Calculated properties

r2SCAN meta-GGA run on PbO in I41/a, (101) surface finished: adsorption energy of whole H2 in r2SCAN = -0.10 eV
HSE06 hybrid DFT run on Sr2MgCdAs2Se in R3m finished: calculated least direct gap = 1.69 eV, calculated band gap with spin-orbit coupling = 1.59 eV